Formula	System	Functional	Remark	Result
GaAs	Mg-Ga pair (Mg_Ga–Ga_As), charge +3, atom: Ga with 3 As at 2.40 to 2.49 Å and 1 Mg at 2.77 Å, 2.7 Å from the defect	r2SCAN meta-GGA	-	ground-state q_Bader(Ga) 0.30 e; change in Ga Bader charge relative to the perfect crystal -0.37 e
bare GaN(10-10)	surface Ga atom (bonded to 3 N, and to Cl of the adsorbate; level with the adsorbate-free surface's top heavy atom) beside reacted HCl (split into Cl (on Ga) and H (on N)), coverage 1.01 per nm²	r²SCAN on r²SCAN+rVV10 geometries	other products may be lower	Bader atomic charge q(Ga) in the electronic ground state 1.63 e; Q_Bader of Ga (final state, incl. core-hole charge) 1.95 e